compound & symmetry & system & method & remark & result \\
\hline
Mn₃S₄ (001) & C2/m, no. 12 & - & r²SCAN+rVV10 & - & work function 6.23 eV \\
Cs2SbH & P4/nmm & - & r²SCAN+rVV10 & - & cell volume per atom 46.6 Å³ per atom \\
Nb₂V₅MnSiB₄ & Imm2, no. 44 & - & r²SCAN & the magnetic order is undecided & net spin moment 0.00 μB/atom \\
Ir2WO6 & P321 & - & B3LYP & - & net spin moment 0.00 μB/atom \\
NiFeAl₂S₅ & R3m, no. 160 & - & r²SCAN+rVV10 & - & crystallographic density D_x 3.58 g/cc; decomposition energy (negative if stable) 28 meV per atom; E_coh per atom 4.54 eV atom⁻¹; density of states at the Fermi energy 0.09 per eV per atom \\
LaTaCuSi & I4₁/amd, no. 141 & - & r²SCAN & - & crystallographic density D_x 8.37 g/cc; decomposition energy (negative if stable) 49 meV per atom; E_coh per atom 5.59 eV atom⁻¹; density of states at the Fermi energy 0.58 per eV per atom \\
Cu₄GeO₆ & C222, no. 21 & - & r²SCAN+U & - & maximum atomic magnetic moment μ_max 0.66 Bohr magnetons; volume magnetization μ_0M 0.00 T; E(lowest non-FM order) − E(FM) -25 meV per magnetic atom \\
Ga₂B & C2/m, no. 12 & - & r²SCAN & - & ΔE_f 0.09 eV atom⁻¹ \\
RbFe₃V₂O₁₀ & R3, no. 146 & - & r²SCAN+U & - & cell volume per atom 15.3 Å³ per atom \\
Li₉Fe₁₀Se₁₂S₈ & I-4, no. 82 & - & r²SCAN+rVV10 & the magnetic order is undecided & net spin moment 0.00 μB/atom \\
LiAgZr₂N₂S₂ & Pm, no. 6 & - & r²SCAN & - & crystallographic density D_x 4.89 g/cc; E_coh per atom 5.41 eV atom⁻¹ \\
Co4PtZn4 & I4/mmm & - & r²SCAN & - & crystallographic density D_x 10.13 g/cc; E_coh per atom 3.49 eV atom⁻¹; density of states at the Fermi energy 0.414 per eV per atom \\
Ni₃Cu & I4/mmm, no. 139 & - & r²SCAN & - & cell volume per atom 10.7 Å³ per atom \\
Fe3Co3Zn2 & Amm2 & - & r²SCAN & - & calculated band gap 0.00 eV \\
Cu₂Ni₃S₄ & R-3m, no. 166 & - & r²SCAN+rVV10 & - & ΔE_f -0.33 eV atom⁻¹ \\
MgTi3C2N2 & R-3m & double counting: fixed, bands: pbesol, kelvin: 600 & PBEsol+DMFT at 600 K with a fixed double counting, paramagnetic & - & gap in the paramagnetic DMFT spectral function 0.0 eV; effective mass enhancement from dynamical mean-field theory 1.05; coefficient of the T-linear electronic heat capacity per formula unit in DMFT 2.6 mJ/(mol K²); max. long-lived local moment m_z (DMFT, PM phase) 0.03 Bohr magnetons; max. local √⟨m_z²⟩ (DMFT) 1.48 Bohr magnetons \\